First-principles data

Crystal & Case & Theory & Bader atomic charge of the Ti atom taking part in the reaction, at the transition state [e] & Bader atomic charge of the C atom taking part in the reaction, at the transition state [e] & Bader atomic charge of the H atom taking part in the reaction, at the transition state [e] \\
\hline
bare TiN(100) & reaction BuCN → C5H8N* + H* (by C-H scission, on the surface's metal atoms; BuCN = pentanenitrile), 1.16 nm² cell & r2SCAN+rVV10 & 1.82 & -0.06 & -0.19 \\